DFT results

Formula; Case; Method; Remark; Result
layered hexagonal Al0.67Sc0.33N alloyed with B (8.33% of the cation sublattice), flat layers imposed; -2% biaxial strain relative to the wurtzite phase's (0001) plane, one Al28Sc16B4N48 SQS cell; LDA; not checked against measurements; "cell length a 3.165 Å; c lattice parameter 4.623 Å"
gamma-CuTi-type AgZr; after r2SCAN structural relaxation; r2SCAN + Boltzmann transport with a constant mean free path; this method missed its lab check; "Hall carrier concentration n_H at 295 K (from the magnitude of the mean R_H) 6.67 ×10²² cm⁻³; Hall mobility per nm of mean free path at 295 K 0.702 cm2/V·s"